1. oxidation of SiHF<sub>2</sub>-SiH<sub>3</sub> (a cluster analogue of silicon) at its Si-Si linkage by H<sub>2</sub>O<sub>2</sub> plus HCl in aqueous media, +3 explicit H2O, [preassociated etchant] = 1 M, stepwise oxidation: DLPNO-CCSD(T)/CBS//B3LYP-D4 plus ωB97M-V/SMD solvation (remark: this method missed its lab check) Gibbs energy barrier at 25 °C (largest rise from the reactants or any minimum reached first) 78.0 kJ/mol, log10 of the Eyring rate per bond in s⁻¹ (25 °C, 1 mol/L of preassociated etchant) -0.9
2. Si–N bond cleavage in the silicon nitride cluster model Si(NH<sub>2</sub>)<sub>3</sub>-NH<sub>2</sub> by HF with H<sub>3</sub>PO<sub>4</sub> in aqueous solution, 3 additional explicit water molecules, 1 M preassociated etchant, associative pathway: PBE0-D3(BJ)/SMD//B3LYP-D4 (remark: this method missed its lab check; another of the molecules may react from a side branch more easily; ωB97M-V's Si-N barriers are far below those from measured etch rates) Gibbs energy barrier at 25 °C (largest rise from the reactants or any minimum reached first, even off the path) 43.7 kJ/mol, log10 of the Eyring rate per bond in s⁻¹ (25 °C, 1 mol/L of preassociated etchant) 5.1